DFT results

## monoclinic hafnium oxide, La_Hf–Y_Hf complex, charge -1, spin 1/2, about C1 symmetry, nucleus: Y with 7 O at 2.15 to 2.46 Å, part of the defect, 2.17 Å from the atom with the most spin
HSE06 results
remark: this charge is never the stable one; the isotropic part lacks core polarization
⁸⁹Y principal hyperfine coupling constant (smallest in magnitude): 6.93 MHz
intermediate-magnitude principal value of the ⁸⁹Y hyperfine tensor: 8.28 MHz
⁸⁹Y hyperfine A-tensor eigenvalue of largest magnitude: 8.83 MHz

## Ru(CH3NC(CH3)NCH2)(Me-amd)(CO)2 adsorbed on Al/Ru-terminated RuAl(110), Me-amd: N,N'-dimethylacetamidinate
rev-vdW-DF2 results
shortest O–Ru bond length between adsorbate and surface: 2.23 angstrom
C-H bond length of the adsorbed species: 1.17 angstrom
d_max(C-N) within the adsorbate: 1.49 angstrom
d(C–C) in the adsorbate: 1.51 angstrom
d_max(Ru-N) within the adsorbate: 2.23 angstrom
d_max(Ru-C) within the adsorbate: 2.06 angstrom

## the reaction Al(CH3)Cl2* → Al(CH3)Cl* + Cl* on Al/Cu-terminated θ-CuAl2(101)
optB88-vdW//rev-vdW-DF2 results
remark: this method puts whole depositions too far uphill
ΔE_rxn (species adsorbed separately): 0.08 eV

## clean NiSi(010) (Pnma setting, b the shortest axis), N atom (bonded to 2 C and Hf, and to Ni of the surface) of intact adsorbed HfCp(NMe2)3, coverage 0.44 per nm²
r2SCAN on r2SCAN+rVV10 geometries results
remark: the thin slab distorts; the surface is metastable, as it has a lower form
ground-state Bader charge of N: -1.23 e
Bader atomic charge q(N) in the core-hole final state, hole charge counted: -1.19 e
screening electrons gained by the adsorbate with the core hole (Bader count, which overstates charge transfer): 0.51

## interstitial H near the interface of nitrided SiO2 on Si(110), 9.4 Å into the Si from interface 1, bonded to 2 Si at charge +1, bonded to 1 Si at charge -1
HSE06 results
remark: one site in one model; shallow levels aren't counted; its depth differs with its charge
q(EF = E_VBM), Si: 1 e
q(EF = EC), Si: -1 e

## wurtzite AlN (P63mc), Hf on Al's site next to interstitial H, charge -1, C1 symmetry, local vibrational mode: the 2nd highest of 3
r²SCAN results
fraction of the mode's kinetic energy localized on the defect's H atom: 0.97
angle between the c axis and the displacement of the defect H atom: 89 deg

## Ti(CH3CH(CH3)O)4 adsorbed on Si-terminated C54-TiSi2(111) precovered with 7.7 Cl per nm², 1.82 nm² cell
rev-vdW-DF2 results
remark: the surface itself rearranges; an adsorbed state may be short-lived; may include a further rebuilding of the surface
max. C-C bond length (adsorbate): 1.53 angstrom
d_max(Ti-O) within the adsorbate: 1.82 angstrom
d_max(C-O) within the adsorbate: 1.42 angstrom

## elementary step HCHO* ⟶ CH2* + O* on a Ru(0001) surface precovered with 2,3-dimethylbutadiene at 1.3 nm⁻², 1.59 nm² cell, dmbd: 2,3-dimethylbutadiene
rev-vdW-DF2 results
remark: this method missed its lab check on clean surfaces' barriers; the clean surface's cell may differ in width
transition-state energy relative to that on the clean surface, both referenced to the gas phase: 0.00 eV

## monoclinic P21/c Hf0.25Zr0.75O2 with 6.25% cation-site Al doping and 1.56% of O sites vacant for charge compensation, stress-free, one quasi-random Zr23Hf7Al2O63 cell
r²SCAN results
average low-frequency dielectric constant at constant strain: 18.8
lowest eigenvalue of the clamped static dielectric tensor: 15.9
intermediate principal static dielectric constant at constant strain: 19.3
highest principal component of the static clamped-strain permittivity: 21.3

## amorphous In-Ga oxide (In:Ga = 3:1), In atom (bonded to 6 O; 3.59 Å from the defect) at interstitial H (charge -1; as H on metal; nearest metals Ga at 1.7 Å, In at 2.0 Å, Ga at 2.6 Å, In at 3.6 Å and Ga at 3.7 Å)
HSE06 on r2SCAN geometries results
remark: such values missed their lab check, which had only other elements; a learned potential made the glass; usually not the lowest form at this charge
nuclear quadrupole interaction constant C_Q(¹¹⁵In): -217 MHz

## tantalum diboride (No. 191), Nb_Ta
r²SCAN results
remark: not checked against measurements; the ideal crystal is unstable in this method
dissolution energy of Nb with elemental bulk Nb and Ta as reference states: -0.27 eV

## amorphous InGaZnO_x (In/Ga/Zn molar ratio 2/1/1), O atom (bonded to 3 In and 1 Ga; 2.41 Å from the defect) at an O vacancy holding one H (charge -1; as H on metal; the missing O was bonded to 1 In, 1 Ga and 1 Zn; nearest metals Ga at 1.5 Å, In at 1.9 Å, Zn at 2.4 Å, Ga at 3.4 Å and Ga at 3.6 Å)
HSE06 on r2SCAN geometries results
remark: such values missed their lab check; a learned potential made the glass; it may ionize in a larger cell; metals trap two of the electrons, and in HSE06 such forms are almost never as stable as charge +1
¹⁷O QCC (C_Q): 1.96 MHz

## amorphous InGaZnO_x (In/Ga/Zn molar ratio 2/1/3), Ga atom (bonded to 4 O; 3.63 Å from the defect) at an O vacancy (charge 0; the missing O was bonded to 2 In and 1 Zn; nearest metals In at 1.7 Å, In at 2.2 Å, Zn at 2.4 Å, In at 3.0 Å and In at 3.1 Å)
r²SCAN results
remark: such values missed their lab check; a learned potential made the glass; the sign means little, as η is near 1
quadrupole interaction constant C_Q of the ⁷¹Ga nucleus: -15.3 MHz
η (EFG): 0.90

## amorphous In-Ga-Zn oxide (In:Ga:Zn = 2:1:2), O atom (bonded to 3 In and 1 Ga; 3.29 Å from the defect) at an O vacancy (charge +2; the missing O was bonded to 2 In and 1 Zn; nearest metals In at 1.7 Å, In at 2.4 Å, Zn at 2.8 Å, Ga at 3.1 Å and Zn at 3.5 Å)
r²SCAN results
remark: not checked against measurements; a learned potential made the glass; without the cell's charged background, about 0.2 eV higher per unit of positive charge; with the core hole its sign may differ
O 1s binding energy shift in the initial-state approximation, relative to the O mean in the pristine film: 0.41 eV
initial-state O 1s core-level binding energy shift relative to the same atom in the defect-free structure: 0.28 eV

## zinc blende ZnO with Li on 8.33% of the cation sites and compensating vacancies on 4.17% of the O sites, stress-free, one quasi-random Zn44Li4O46 cell
PBEsol results
remark: not checked against measurements
a lattice parameter: 4.554 angstrom

## amorphous InGaZnO_x (In/Ga/Zn molar ratio 1/1/2), Zn atom (bonded to 4 O at 1.87 to 2.07 Å), defect-free, quenched sample 8
LAK on r2SCAN geometries results
remark: such values missed their lab check; a learned potential made the glass
C_Q(⁶⁷Zn): -24.8 MHz